Calculated properties

crystal, space group, system, functional, conduction band minimum below the vacuum level [eV]
ordered In₀.₅Al₀.₅Sb (112̄0), "R3m, #160", film thickness 4.5 Å, DFT-PBE, 3.77